Simulation summary

formula	case	functional	remark	result
α-cristobalite SiO2(101) with 4.9 single silanols per nm²	reaction O-SiH2Me* + O3 → O-SiH2(OOOMe)* (oxidant's insertion; following O-H* + SiH3Me → O-SiH2Me* + H2; the grafted Si is bonded to one O of the surface), 1.63 nm² cell	ωB97M-V//r2SCAN+rVV10	not checked against measurements	pre-reaction adsorption energy, negative when bound -0.29 eV; energy of the product relative to the separated reactants -3.27 eV
Ge(111):H (1 H per top Ge)	etch step (*Ge)GeI3 + H(g) → *Ge• + GeHI3(g) (H• breaking the last Ge-Ge back bond), 1.25 nm² surface cell	HSE06-D3(BJ)//r2SCAN+rVV10	not checked against measurements	initial-state adsorption energy E$_{ad}$ (negative for binding) -0.02 eV
bare Si(111), with adatoms and rest atoms (2×2)	etch step CF3I(g) → CF3 (on 1 Si) + I (on 1 Si) (CF3I breaking its C-I bond), 1.54 nm² cell	r2SCAN+rVV10	not checked against measurements	binding energy of the reactant on the surface before reaction (negative if bound) -0.55 eV; E(product) − E(separated reactants) -3.17 eV